Computed values

Within r²SCAN, Cu2GeSeTe2 (space group Cmc21) is found to have a lattice parameter along the a axis of 12.44 Å, a cell length b of 7.090 Å, a lattice parameter c of 6.810 Å, a theoretical density of 5.903 g/cm³ and an average nearest-neighbor distance ⟨d_NN⟩ of 2.467 Å.